compound & symmetry & method & volume [A^3/atom] \\
\hline
ordered Sn$_{0.5}$Ge$_{0.5}$ & No. 166 & GFN1-xTB (tight binding) & 28.6 \\